cubic K3Sb [Fm-3m] (at 4 GPa) was studied in GW (G0W0@LDA), where its theoretical energy gap equals 2.73 eV. In experiments on K3Sb (cubic, Fm-3m), the band gap is 1.4 eV (p-type).
trigonal SnHf$_3$S$_3$Se$_5$ [P3m1] was studied in PBE+D3(BJ), where its E$_f$ equals -1.23 eV atom⁻¹.
rhombohedral Pt$_2$Y$_2$SiTe [R3m] was studied in PET-OMat-S (machine-learned potential) (remark: without LO-TO splitting), where its ω$_{max}$(Γ) equals 249 cm^-1.
Within DFT-PBEsol, In3Cu5O4 [C2] (-2% biaxial strain in the (001) plane) is found to have a theoretical energy gap of 0.00 eV.
Within SevenNet-l3i5 (machine-learned potential), tetragonal GeScSbS$_4$ [I-4m2] is found to have a minimum optical phonon frequency ω$_{min}$ at the Γ point (imaginary modes negative) of -164.9 cm^-1.
Within SevenNet-l3i5 (machine-learned potential), Cd4AlVO8 [P2/m] is found to have a modulus of rigidity (Hill average) of 41.06 GPa and a VRH-averaged elastic modulus E of 111.6 GPa.
rhombohedral ordered In$_{0.2}$Al$_{0.8}$N [R-3m] was studied in SevenNet-l3i5 (machine-learned potential), where its modulus of rigidity (Hill average) equals 129.6 GPa, its VRH-averaged elastic modulus E equals 333.2 GPa, its stiffness matrix element C11 equals 456.0 GPa, its stiffness matrix element C12 equals 172.5 GPa, its stiffness matrix element C13 equals 125.9 GPa and its stiffness matrix element C33 equals 578.7 GPa.
orthorhombic Pb$_5$C$_4$Ge [Imm2] was studied in WC, where its theoretical energy gap equals 0.00 eV.